Sr2TeSe2 (space group I4/mmm, tetragonal), external pressure of 1 GPa; rMS-RPBEl; effective mass of electrons: 0.32 m0